Calculated properties

4H-SiC in P63mc, La on C's site, 4H polytype, hexagonal (h) C site, charge +3, La relaxed off the site by DFT (r2SCAN) => off-center displacement of La 0.90 Å